Calculated properties

| Formula | Space group | System | Method | Remark | Result | lab value |
|---|---|---|---|---|---|---|
| H2CdF4 | C2/m, #12 | on the lattice of H2HgF4 | PBEsol+D3 | - | computed smallest direct gap 4.080 eV | - |
| C2H6N10O2 | P-1 | - | evGW0@r2SCAN | - | computed smallest direct gap 6.402 eV | - |
| Na6AsPS8 | Pm, #6 | +2% uniaxial strain along [001], other dimensions held | HSE06 | - | computed smallest direct gap 3.407 eV | - |
| WLi8Se3O16 | P2, #3 | - | GW (G0W0@r2SCAN) | - | computed smallest direct gap 5.330 eV; median energy of the optical transitions 12.50 eV | - |
| ScLaO2Se | Cmcm, #63 | +2.4% uniaxial strain along [100] | HSEsol | - | computed smallest direct gap 3.039 eV | - |
| Ag5NO4Se | P4/nmm, #129 | - | r2SCAN | - | computed smallest direct gap 0.712 eV | - |
| Zn3HgS4 | P3m1, #156 | +2% biaxial strain in the (0001) plane | TASK | - | computed smallest direct gap 2.095 eV | - |
| antifluorite Mg2C | - | -2.25% biaxial strain in the (001) plane | HSE06 | - | computed smallest direct gap 2.655 eV; hole mass (harmonic mean over directions) 0.643 m_e; energy relative to the unstrained cell 13.32 meV/atom; mean in-plane stress, positive in tension -7.518 GPa | - |
| Mn2HfTeO8 | Cmmm | spins alternating (001) planes | optB86b-vdW+U | - | computed smallest direct gap 1.463 eV | - |
| Sn4MgSr3Ba4 | Pm, #6 | - | evGW0@r2SCAN | - | computed smallest direct gap 0.343 eV | - |
| Ga2Al2NAs3 | P-4m2 | +1.5% biaxial strain in the (001) plane | r2SCAN+D3(BJ) | - | computed smallest direct gap 0.957 eV | - |
| HgMgS2 | Pmc2_1, #26 | - | HSE06 | - | computed smallest direct gap 2.221 eV | - |
| Ga5BP4Sb2 | Pmm2, #25 | - | r2SCAN | doubtful: the gap is so narrow that the bands may be crossed or inverted | computed smallest direct gap 0.163 eV | - |
| Ti3Si5C8 | P3m1, #156 | - | HSE06 | - | computed smallest direct gap 1.427 eV | - |
| corundum-type Ga2O3 | - | - | SCAN | - | computed smallest direct gap 3.578 eV | smallest direct gap 5.32 eV (corundum) |
| Ga4InP2As3 | Imm2, #44 | -3% uniaxial strain along [010], other dimensions held | HSE06 | - | computed smallest direct gap 1.664 eV; energy relative to the unstrained cell 10.62 meV/atom; uniaxial stress, positive in tension -4.715 GPa | - |